DFT results

orthorhombic (Pca2_1) Hf0.5Zr0.5O2(001) ferroelectric capacitor with Ti-terminated TiN(111) electrodes at zero bias, 8 cation planes thick, ordered alloy, rock-salt TiN strained to fit the film, abrupt single-domain model, polarization counted from cubic fluorite, with 1 O removed for each outermost cation at its top interface, polarized toward the top interface; spin-polarized r²SCAN+rVV10 on geometries relaxed without spin (remark: not checked against measurements; an energy is sensitive to spin; the reference film became distorted at an interface; includes any change in the interface's reconstruction); energy change from the stoichiometric interface (relative to O2 at 0 K, uncorrected): 5.70 eV per O removed
alpha-quartz SiO2 in P3221, As replacing Si paired with F replacing O, charge +1, spin 1/2, about C1 symmetry, nucleus: O with 1 Si at 1.66 Å and 1 As at 1.72 Å, 1.72 Å from the atom with the most spin; HSE06 hybrid DFT (remark: this charge is never the stable one); net p spin on the atom (in its PAW sphere): 0.121 electrons
gaseous InMe2Br⁺, doublet, cation of: bromodimethylindium; ωB97X-D3(BJ); shortest In-C distance (center to ligand): 2.101 Å; longest In-C distance (center to ligand): 2.523 Å; In-Br distance: 2.367 Å; smallest Br-In-C angle: 97 degrees; largest Br-In-C angle: 160 degrees; C-In-C angle: 103 degrees
gaseous NbEtCl3, name: trichloro(ethyl)niobium; ωB97M-V//ωB97X-D3(BJ) (remark: not checked against measurements); adiabatic electron affinity: 2.12 eV
4H-SiC (P63mc) with Sb on 1.56% of the C sites (7.6×10²⁰ cm⁻³), periodic array of neutral dopants, site beside 4 Si (hexagonal), at the undoped r2SCAN lattice, site symmetry 3m; r2SCAN meta-GGA (remark: not checked against measurements; another form is close in energy, and other methods may prefer it); change from spin-orbit coupling in the Fermi level's depth in the band (undoped host with as many electrons in rigid bands): 0.000 eV
reaction WOBr3⁺(g) → WBr3(g) + O⁺(g); ωB97M-V//ωB97X-D3(BJ) (remark: not checked against measurements); dissociation energy at 0 K: 12.73 eV
Cu substituted at the Pd position in non-crystalline Pd80Si20, averaged over the different sites; RPBE on r²SCAN geometries (remark: not checked against measurements; a learned potential made the glass); substitution energy (against bulk Cu and bulk Pd): 0.33 eV
H segregated to the coincidence interface between Rh(111) and TiN(001), A = 1.00 nm² per solute, coincidence lattice of 16:11 surface meshes, azimuthal rotation 4.3°, TiN strained by 2.4% and -0.8%; r2SCAN meta-GGA (remark: this method missed its lab check; an idealized interface, with no sites tried inside the TiN; the host has moments that may be an artifact); Rice-Wang change in the work of separation per solute atom (negative if embrittling) (solute on the TiN fracture surface): 0.19 eV; change in the work of separation per area (solute on the TiN fracture surface): 0.03 J/m²
an O vacancy with added N near the interface of amorphous HfO2 on amorphous InGa3Zn2O8, 5.8 Å into the amorphous HfO2 from interface 1; HSE06 hybrid DFT (remark: one site in one model; includes a wider rearrangement of the stack; this method missed its lab check); transition level above valence band of amorphous InGa3Zn2O8 (+4/+2): 2.41 eV; transition level above valence band of amorphous InGa3Zn2O8 (+2/-1): 2.66 eV
SiO2 on Si(001) under 1.5% biaxial tension, O vacancy (charge 0; 0.3 Å into the Si from the interface; nearest its centre are Si at 1.4 Å, Si at 1.5 Å and O at 2.5 Å) in a stack; PBEsol on HSE06 geometries (remark: atoms' shifts narrowly missed their lab check; one small model of the interface); initial-state O 1s binding-energy shift caused by the defect (one atom 4.2 Å from the defect's centre): 0.03 eV; initial-state Si 2p binding-energy shift caused by the defect (one atom 4.2 Å from the defect's centre): 0.00 eV
glassy InGaZnO4, Ga atom (bonded to 5 O; 2.94 Å from the defect) at interstitial H (charge +1; as a hydroxyl; nearest metals Ga at 2.5 Å, In at 2.6 Å, In at 2.7 Å, In at 2.9 Å and Ga at 2.9 Å); r2SCAN meta-GGA (remark: such values missed their lab check; a learned potential made the glass; includes a lasting rearrangement of the glass; the sign means little, as η is near 1); quadrupole coupling C_Q of ⁷¹Ga: -10.4 MHz; field-gradient asymmetry η: 0.95
Si(100)-2×1 with both atoms of every dimer capped by a single H, reaction Si-H* + AlCl3 → Si-AlCl2* + HCl (ligand exchange on a hydrogen-ended surface), cell cross-section 1.18 nm² parallel to the surface; ωB97M-V//r²SCAN+rVV10 with a CCSD(T) cluster correction (remark: not checked against measurements); activation barrier (from the adsorbed state): 1.72 eV; transition-state energy (relative to the separated reactants): 0.97 eV; reverse barrier (from the adsorbed products): 0.50 eV; overall barrier (largest rise from any state to a later one, desorption included): 1.72 eV
bilayer WSe2 (bottom)/MoSSe (top, S-Mo-Se going up) with stacking sequence AbA BaB, atomic planes listed from the bottom, A/B/C for anions, layers strained to share one in-plane unit cell; r²SCAN+rVV10 (remark: not checked against measurements); theoretical band gap: 0.7 eV
monoclinic HfO2(-111) hydroxylated to 2.3 bridged and 2.3 terminal OH groups/nm², surface O atom (bonded to 3 Hf; 3.2 Å below the surface's top heavy atom; one of 3 alike); r²SCAN+rVV10; shortest bond length O-Hf: 1.99 Å; longest bond length O-Hf: 2.16 Å
amorphous In-Ga-Zn oxide (In:Ga:Zn = 3:1:1), Zn atom (bonded to 5 O; 3.35 Å from the defect) at an O vacancy (charge 0; the missing O was bonded to 2 In and 1 Zn; nearest metals In at 1.7 Å, Zn at 1.8 Å, In at 1.9 Å, In at 3.3 Å and Zn at 3.3 Å); LAK on r²SCAN geometries (remark: such values missed their lab check; a learned potential made the glass; it may ionize in a larger cell; includes a lasting rearrangement of the glass); quadrupole coupling C_Q of ⁶⁷Zn: -13.8 MHz
tetragonal (P42/nmc) phase of ZrO2 doped with Al on 6.25% of cation sites, with 1.56% of the O sites vacant for charge compensation, εxx = εyy = -2% referred to the polar phase's (111) plane, this phase's own lowest-energy orientation, one SQS realization, Zr30Al2O63; DFT (PBEsol) (remark: not checked against measurements); mean optical permittivity: 5.39
clean Y2O3(111) slab with the bixbyite structure, reaction Y(acac)3* + 3 H* (on O) → Y vacancy holding 3 H + Y(acac)3(g) at a top Y atom (originally bonded to 5 O), simulation cell with a 1.94 nm² cross-section parallel to the surface; HSE06-D3(BJ)//r²SCAN+rVV10 (remark: not checked against measurements; a state may be metastable); desorption energy of the etch product: 5.73 eV
m-ZrO2, C interstitial defect, charge -1, spin 1/2, about C1 symmetry, nucleus: C with 1 O at 1.40 Å and 3 Zr at 2.19 to 2.47 Å, part of the defect and with the most spin; r²SCAN on HSE06 geometries (remark: this charge is never the stable one; in a test radical the isotropic part was over 25% off the all-electron value); isotropic ¹³C hyperfine coupling a: 87.6 MHz; axial ¹³C hyperfine coupling b (A∥ = a + 2b): 55.2 MHz
solid Ce(C5HMe4)3 (C5HMe4 has SMILES Cc1c(C)c(C)[cH-]c1C), molecular crystal, space group R-3, Z = 2 in the primitive cell; r²SCAN+rVV10//rev-vdW-DF2 (remark: the same calculation in rev-vdW-DF2 missed its lab check on differences between like compounds; melting and decomposition are ignored); log10 of the vapor pressure in Pa (25 °C): -10.0; log10 of the vapor pressure in Pa (200 °C): 0.1; log10 of the vapor pressure in Pa (250 °C): 1.7; log10 of the vapor pressure in Pa (300 °C): 3.0; sublimation temperature at a vapor pressure of 1 Torr: 538 K
wurtzite GaN in P63mc, B on Ga's site next to interstitial H, charge +1, atom: B with 3 N at 1.52 Å, part of the defect; PBEsol ΔSCF on r²SCAN geometries (remark: such values missed their lab check, which had only other elements); core-level B 1s binding-energy shift (relative to B on Ga's site at charge 0): 0.25 eV
α-Al2O3 in R-3c, P on Al's site, neutral, 1e20 defects/cm³; r²SCAN + T-matrix and Boltzmann transport (remark: this method missed its lab check); mean phonon-defect scattering rate from the mass change alone (2 THz): 0.0016 ns⁻¹; mean phonon-defect scattering rate from the mass change alone (3 THz): 0.0088 ns⁻¹; mean phonon-defect scattering rate from the mass change alone (4 THz): 0.032 ns⁻¹; mean phonon-defect scattering rate from the mass change alone (6 THz): 0.28 ns⁻¹; mean phonon-defect scattering rate from the mass change alone (8 THz): 1.7 ns⁻¹; mean phonon-defect scattering rate from the mass change alone (12 THz): 2.3 ns⁻¹
TiSi2 (titanium silicide) in Fddd, migration of the He interstitial; RPBE on rescaled r²SCAN geometries (remark: not checked against measurements); migration barrier for diffusion in three dimensions (without zero-point energy): 0.22 eV; migration barrier for diffusion in three dimensions (with zero-point energy from r2SCAN): 0.18 eV
gas-phase dissociative electron attachment e⁻ + ScH(vinyl)2 → Sc(vinyl)2 + H⁻; B2GP-PLYP-D3(BJ)//ωB97X-D3(BJ) (remark: not checked against measurements); thermochemical threshold energy at 0 K: 2.67 eV
Al3Ir in P63/mmc, Ir on Al's site paired with one Al vacancy; PBEsol + transition-state theory with r²SCAN vibrations (remark: the same calculation in r2SCAN missed its lab check on diffusion in compounds; a lower path may exist; a lower form of the defect may exist; the crystal distorts easily, so it may depend on the cell); log10 of the defect's own diffusion coefficient in cm²/s at 300 °C (along c): -21.7